Calculated properties

Task: estimate the r2SCAN on PBEsol geometries result for randomly placed Zr atoms on Al sites in Zr4Al3 (P6/mmm) (6.2 per 100 lattice sites, or 14% of the Al sites).
Answer: density of states at the Fermi level 0.71 states/(eV atom)

Task: estimate the LDA on PBEsol geometries result for randomly placed Pt atoms on Ni sites in NiSi2 (Fm-3m) (2.9 per 100 lattice sites, or 9% of the Ni sites).
Answer: density of states at the Fermi level 0.30 states/(eV atom)

Q: What does r2SCAN on PBEsol geometries give for randomly distributed Ta_Al substitutional defects in RuAl (Pm-3m, #221) (defect-to-lattice-site ratio 6.1:100, corresponding to 12% of the aluminum positions)?
A: The density of states at the Fermi level is 0.69 states/(eV atom).

Q: What does PBEsol give for randomly distributed C interstitials in RhSi (Pnma, #62) (concentration of 6.0 per 100 host sites) (remark: the interstitials may not be on their most stable site; a cell changed shape, which a film might not allow)?
A: The density of states at the Fermi level is 0.29 states/(eV atom).